Calculated properties

DFT (PBE) gives a (110) slab of RuIr in P4/mmm (7.6 Å film) (remark: doubtful: it includes the strain energy of another functional's geometry) a surface formation energy of 3.02 J/m^2.
r2SCAN+rVV10 gives a neutral V_Si center (next to 4 Mo, 5 Si and 1 Ta) in TaWMo2Si8 in Pmmm (24-atom cell, from the pure elements) (remark: doubtful: it includes the strain energy of another functional's geometry) an E_f of 3.04 eV.
DFT (PBE) predicts that a (100) slab of WTiSi2 in Imm2 (9.3 Å film) has an electron work function of 3.91 eV.
RPBE gives a (10-10) slab of RhCo2 in P-3m1 (11.3 Å film) an electron work function of 4.44 eV.
PBE0@PBE predicts that the (001) surface of γ-SnF2 in P41212 (8.2 Å film) has a calculated E_gap of 5.29 eV.
r2SCAN meta-GGA gives the (11-20) surface of BeZn2SSe2 in P3m1 (7.6 Å film) an electron affinity χ of 3.11 eV.
DFT (PBE) predicts that a Se_S center in MnS (manganous sulfide) in Cmc21 (1 in 16) has a total magnetic moment per cell of 0.000 μB and a largest local magnetic moment (spin contribution) of 3.874 μB.
DFT-LDA gives CdSiCl6 in R3 a conduction-band effective mass of 0.60 m_e.